Calculated properties

Pb2Se3S (Pm) was studied in r²SCAN, where its electron effective mass equals 0.51 m₀.
Mg4ZnO5 (I4/m) was studied in LDA (VWN), where its electron effective mass equals 0.33 m₀.
Within N12, MgZn5Te6 (Pmm2) is found to have an electron effective mass of 0.10 m₀.
BaMgNF (P4/nmm) was studied in WC, where its electron effective mass equals 0.40 m₀.
Within LDA, Sn2ClF5 (I4mm) is found to have an electron effective mass of 0.47 m₀.
Na2AcBiSe4 (P2/m) was studied in PBEsol (remark: doubtful), where its electron effective mass equals 0.25 m₀.
MgZn4Te5 (I-4) was studied in r2SCAN+D4, where its electron effective mass equals 0.13 m₀.
Within TASK, In2Ga2Se3Te (Cm) is found to have an electron effective mass of 0.18 m₀.
Within PBEsol, Ca4AsPF2 (Pmm2) is found to have an electron effective mass of 0.28 m₀.
RbCsNa2SeS (Imm2) was studied in r²SCAN, where its electron effective mass equals 0.28 m₀.
MgCd4S5 (I-4m2) was studied in MGGAC, where its electron effective mass equals 0.23 m₀.
Within PBEsol, PbGe3O8 (P2/m) is found to have an electron effective mass of 0.22 m₀.